First-principles data

Crystal	Space group	Case	experiment	Method	Remark	Result
FeMg3S8	R-3, No. 148	-4.5% biaxial strain in the (11-20) plane	-	PET-OMat-S (machine-learned potential)	-	volume 16.4 Å³ per atom
Cd2SnSe3	P-3m1, No. 164	-	-	DFT (PBE)	-	volume 24.9 Å³ per atom
cubic PbTiO3	Pm-3m, No. 221	-	C11 234 GPa (cubic paraelectric, 783 K), C44 62 GPa (cubic paraelectric, 783 K); PbTiO3 (P4mm): Young's modulus 81 GPa (298 K)	DFT (r2SCAN)	-	shear modulus (VRH average) 103.2 GPa; Hill-averaged Young's modulus 262.7 GPa; C11 320.2 GPa; C12 129.2 GPa; C44 108.6 GPa
DyTaO4	P2/c	-3% uniaxial strain along [010], other dimensions held	-	r2SCANh	not the ground state	largest local spin magnetic moment μ_spin 4.938 μB
In4P3As	Cm, No. 8	-	-	DFT (r2SCAN)	-	shortest bond length from In to its first coordination sphere 2.552 angstrom; longest In bond length in the first coordination shell 2.630 angstrom
LiCuZrS3	Cmcm, No. 63	-	-	DFT (PBE)	doubtful	harmonic average of the effective mass of holes over crystal directions 0.534 m_0
TaNO	C2/m, No. 12	-	-	DFT (PBEsol)	-	effective mass of electrons 1.17 m_0
CsRbFCl	P4mm, No. 99	-	-	DFT-LDA	-	effective mass of electrons 0.45 m_0
Ba2ZrTiO6	Pmm2, No. 25	-2.25% biaxial strain in the (001) plane	-	DFT (PBE)	-	theoretical direct gap Eg,dir 2.977 eV
Cs2SeBr6	Fm-3m, No. 225	+1% biaxial strain in the (001) plane, other dimensions held	-	DFT (PBEsol)	-	⟨dNN⟩ 2.849 angstrom; shortest bond length from Br to its first coordination sphere 2.577 angstrom; longest Br bond length in the first coordination shell 2.579 angstrom
orthorhombic BaI2	Pnma	-	-	DFT (r2SCAN)	without LO-TO splitting	top zone-centre optical mode 104 1/cm
GeSc2Se4	-	nanosheet, +1.5% biaxial strain in its plane	-	DFT-LDA	-	strain energy 3.511 meV atom⁻¹; average in-plane stress σ2D (+ tensile, − compressive) 2.218 N/m